GaN(0001):F (3 F per 4 top Ga) + 1.9 HF nm⁻², removal of one surface atom as GaF3(g), cell area 1.05 nm² / r2SCAN+rVV10 (remark: not checked against measurements; a rebuilt layer, which a real surface needn't reach; an upper bound; the polar slab has an unscreened field) / removal energy of the most easily removed site found, with surface species providing any ligands 5.15 eV
gold (100) surface, bare before adsorption, with 17.8 × 10¹⁴ H atoms/cm² adsorbed, removal of one surface atom as AuH(g), cell area 1.34 nm² / r2SCAN+rVV10 (remark: not checked against measurements; a rebuilt layer, which a real surface needn't reach; an upper bound) / removal energy of the most easily removed site found, with surface species providing any ligands 2.85 eV
initially bare Si(111), with adatoms and rest atoms (2×2), after adsorbing 10.4 I per nm², removal of one surface atom as SiI2(g), 1.53 nm² cell / rev-vdW-DF2//r2SCAN+rVV10 (remark: not checked against measurements; a rebuilt layer, which a real surface needn't reach; an upper bound) / removal energy of the most easily removed site found, with surface species providing any ligands 2.71 eV
reconstructed fluorinated monoclinic HfO₂(1̄11) surface bearing F, after adsorption of 4.6 HF/nm², removal of one surface atom as HfF4(g), cell area 1.31 nm² / RPBE//r2SCAN+rVV10 (remark: not checked against measurements; a rebuilt layer, which a real surface needn't reach; an upper bound) / removal energy of the most easily removed site found, with surface species providing any ligands 0.50 eV
tetragonal SrTiO₃(001) with TiO₂ termination, initially bare, after uptake of 14.9 HF/nm², removal of one surface atom as H2O(g), cell area 1.21 nm² / r2SCAN+rVV10 (remark: not checked against measurements; a rebuilt layer, which a real surface needn't reach; an upper bound) / removal energy of the most easily removed site found, with surface species providing any ligands 1.03 eV
Cl-covered buckled-dimer Si₀.₅Ge₀.₅(100)-p(2×2) (3.3 Cl per nm², starting from the bare surface), removal of one surface atom as GeCl4(g), cell area 1.23 nm² / RPBE//r2SCAN+rVV10 (remark: not checked against measurements; an upper bound; one random arrangement of the alloy) / removal energy of the most easily removed site found, with surface species providing any ligands 5.22 eV
silver (111) surface, bare before adsorption, with 3.5 × 10¹⁴ O atoms/cm² adsorbed, removal of one surface atom as Ag(g), cell area 0.86 nm² / RPBE//r2SCAN+rVV10 (remark: not checked against measurements; an upper bound) / removal energy of the most easily removed site found, with surface species providing any ligands 2.34 eV
Ge(100)-(2×1) passivated with one H per dimer atom, in which 6.3 H/nm² have been swapped for Br, removal of one surface atom as GeBr(g), cell area 1.28 nm² / RPBE//r2SCAN+rVV10 (remark: not checked against measurements; an upper bound) / removal energy of the most easily removed site found, with surface species providing any ligands 3.20 eV
initially unpassivated 4H-SiC(112̄0) with 14.9 nm⁻² adsorbed Cl, removal of one surface atom as SiCl4(g), cell area 1.07 nm² / rev-vdW-DF2//r2SCAN+rVV10 (remark: not checked against measurements; a rebuilt layer, which a real surface needn't reach; an upper bound) / removal energy of the most easily removed site found, with surface species providing any ligands 0.37 eV
HCl-exposed hydroxylated m-ZrO₂(001) (starting surface 7.5 bridging OH/nm², HCl uptake 1.9 per nm²), removal of one surface atom as H2O(g), cell area 1.07 nm² / r2SCAN+rVV10 (remark: not checked against measurements; an upper bound) / removal energy of the most easily removed site found, with surface species providing any ligands 1.84 eV
initially clean β-Si₃N₄(101̄0) surface after adsorption of 6.8 HBr molecules per nm², removal of one surface atom as NH3(g), cell area 1.32 nm² / r2SCAN+rVV10 (remark: not checked against measurements; a rebuilt layer, which a real surface needn't reach; an upper bound) / removal energy of the most easily removed site found, with surface species providing any ligands 5.69 eV
amorphous Si₂N₂O with 1.7 NH₂, 3.4 OH and 3.4 NH per nm², after adsorbing 6.8 HCl per nm², removal of one surface atom as NH3(g), cell area 1.18 nm² / r2SCAN+rVV10 (remark: not checked against measurements; a rebuilt layer, which a real surface needn't reach; an upper bound; one patch of a glass that a learned potential made; the starting surface has a lower form) / removal energy of the most easily removed site found, with surface species providing any ligands 1.65 eV
GaAs(110) + 13.3 Cl/nm² (adsorbed on the bare surface), removal of one surface atom as GaCl2(g), cell area 1.35 nm² / RPBE//r2SCAN+rVV10 (remark: not checked against measurements; a rebuilt layer, which a real surface needn't reach; an upper bound) / removal energy of the most easily removed site found, with surface species providing any ligands 1.84 eV
(010) face of orthorhombic NiSi (Pnma, b shortest), initially bare, with oxygen adsorbed at an areal density of 14.2 atoms nm⁻², removal of one surface atom as Ni(g), cell area 1.13 nm² / rev-vdW-DF2//r2SCAN+rVV10 (remark: not checked against measurements; a rebuilt layer, which a real surface needn't reach; an upper bound; the starting surface has a lower form) / removal energy of the most easily removed site found, with surface species providing any ligands 5.65 eV
ZrN(100) + 9.5 Cl/nm² (adsorbed on the bare surface), removal of one surface atom as ZrCl4(g), cell area 0.84 nm² / rev-vdW-DF2//r2SCAN+rVV10 (remark: not checked against measurements; an upper bound) / removal energy of the most easily removed site found, with surface species providing any ligands 3.67 eV
initially bare rutile TiO2(110), after replacing 5.2 O per nm² by 2 Br each, removal of one surface atom as TiBr4(g), 1.15 nm² cell / RPBE//r2SCAN+rVV10 (remark: not checked against measurements; a rebuilt layer, which a real surface needn't reach; an upper bound; sensitive to the slab's thickness) / removal energy of the most easily removed site found, with surface species providing any ligands -1.45 eV